Computed values

crystal; space group; method; formation energy [eV/atom]
CsLiNpBr5; C2/c, no. 15; r2SCAN+U; -1.9
Na3Cu2SbO6; C2/m, no. 12; DFT-r2SCAN; -1.5
Li2CaNpBr8; P-1, no. 2; r2SCAN+U; -1.8
C9H10N2O; P-1, no. 2; r2SCAN+rVV10; -0.1